DFT results

We ran DFT-HSE06 on TiBC (P63/mmc) and found that its density of states within about 0.2 eV of the Fermi level is 0.402 states/eV per atom.
We ran DFT-HSE06 on Ta2Nb2CN (P3m1) (+1% biaxial strain in the (0001) plane) and found that its density of states within about 0.2 eV of the Fermi level is 0.316 states/eV per atom, its energy relative to the unstrained cell is 4.410 meV/atom and its mean in-plane stress, positive in tension is 4.893 GPa.
We ran DFT-HSE06 on orthorhombic dititanium carbide (No. 58) (cell parameters taken from Sc2C) and found that its density of states within about 0.2 eV of the Fermi level is 0.587 states/eV per atom.
We ran r²SCAN+SOC on Ta2GaC MAX phase (P63/mmc) (+1.2% uniaxial strain along [1-100]) and found that its density of states within about 0.2 eV of the Fermi level is 0.392 states/eV per atom, its energy relative to the unstrained cell is 1.657 meV/atom and its uniaxial stress, positive in tension is 3.041 GPa.
When tetragonal HfPdAgSi2 (No. 119) is calculated with DFT-r2SCAN, the density of states within about 0.2 eV of the Fermi level is 0.278 states/eV per atom, the Drude plasma energy (mean over directions) is 4.393 eV, the Drude plasma energy (in the basal plane) is 4.287 eV, the Drude plasma energy (along c) is 4.596 eV, the resistivity times mean free path, ρλ (mean over directions) is 16.35 10⁻¹⁶ Ω m² and the resistivity times mean free path, ρλ (in the basal plane) is 17.35 10⁻¹⁶ Ω m².
When tetragonal LaCoP (No. 109) (-0.8% (001) biaxial strain) is calculated with PBEsol+SOC, the density of states within about 0.2 eV of the Fermi level is 1.008 states/eV per atom.
When rhombohedral AlB4P5 (No. 160) is calculated with r²SCAN+SOC, the density of states within about 0.2 eV of the Fermi level is 0.057 states/eV per atom.
When Cu3Au-type HfPt3 (-0.75% (001) biaxial strain) is calculated with DFT (LDA), the density of states within about 0.2 eV of the Fermi level is 0.080 states/eV per atom, the energy relative to the unstrained cell is 2.269 meV/atom and the mean in-plane stress, positive in tension is -3.213 GPa.